Computed values

We ran WC on L10 CuPd in P4/mmm (remark: doubtful: it includes the strain energy of another functional's geometry) and found that its ΔH_mix from the Fm-3m end members Pd and Cu is -104.4 meV per atom.